Task: estimate the HSE06 result for tetragonal Mo1 N1 Ta1 (space group P4/nmm, tetragonal).
Answer: theoretical band gap 0.00 eV

Q: What does WC give for La4NiPt3Sn2 (space group Cm)?
A: The theoretical band gap is 0.00 eV.

Task: estimate the rSCAN result for Ge3Te4 (space group R-3m) (at 4 GPa).
Answer: theoretical band gap 0.00 eV

Task: estimate the MACE-MPA-0 (machine-learned potential) result for monoclinic Hf2 Pd1 Si2 (space group C2/m, monoclinic).
Answer: shear modulus (Hill average) 77.29 GPa, Young's modulus (Hill average) 200.0 GPa, Poisson's ratio (Hill average) 0.294, longitudinal speed of sound in a polycrystal 5.057 km/s, transverse speed of sound in a polycrystal 2.732 km/s and elastic Debye temperature 355.4 K

Q: What does PBEsol give for orthorhombic Mg1 N1 O1 Sc1 (space group Pbcm, orthorhombic) (at 3 GPa)?
A: The mean electron effective mass is 0.60 m_e.

Task: estimate the HSE06 result for Rb2MoF6 (space group P-3m1) (on the lattice of Cs2MoF6) (remark: doubtful: the cells may be in different spin or electronic states, so their differences needn't come from the stated change).
Answer: largest spin moment on one atom 1.741 μB

Task: estimate the r2SCAN result for SrSi4O9 (space group P-6c2).
Answer: elastic Debye temperature 695.9 K

Task: estimate the r2SCAN result for tetragonal Mo2 Se7 Sr3 (space group I4/mmm, tetragonal).
Answer: volume 26.7 Å³/atom

Task: estimate the BEEF-vdW result for BaNiO3 (space group P63mc) (+0.75% biaxial strain in the (0001) plane).
Answer: energy relative to the unstrained cell 0.605 meV/atom and mean in-plane stress, positive in tension 1.284 GPa

Task: estimate the r2SCAN result for hexagonal Br3 Cr1 H4 N1 (space group P6_3, hexagonal).
Answer: volume 17.1 Å³/atom

Q: What does SevenNet-l3i5 (machine-learned potential) give for rhombohedral Bi1 Li1 (space group R-3m, rhombohedral)?
A: The volume is 24.6 Å³/atom.

Q: What does optPBE-vdW give for rhombohedral Ag2 Cl6 Na1 Sc1 (space group R3, rhombohedral) (at 1.5 GPa)?
A: The volume is 23.5 Å³/atom.